Computed values

According to r2SCAN+rVV10, a free-standing brookite TiO2 nanosheet with (001) faces and 6 cation layers (Miller indices refer to a 9.2 × 5.4 × 5.1 Å cell, 1 O per 50 Å² cell on each surface replaced by 2 Cl each) (remark: not checked against measurements) has a σ_surf along the 5.44 Å cell vector (tension-positive convention) of -0.64 N/m, an in-plane surface stress normal to the 5.44 Å lattice vector (positive = tensile) of -0.71 N/m and an absolute shear surface stress along the 5.44 Å lattice vector of 0.91 N/m.